First-principles data

interstitial O₂ molecule in InGaZnO₄ (amorphous, low density, 5.53 g/cm³), charge -1, as a superoxide ion, with O bonded to Zn at 2.08 Å, Zn at 2.15 Å, and O bonded to Zn at 2.29 Å by DFT-r2SCAN (remark: a learned potential made the glass) → bond length d(O-O) 1.328 Å, ω_max of the defect (harmonic, host fixed) 1176 1/cm, mean q_Bader of that O -0.39 e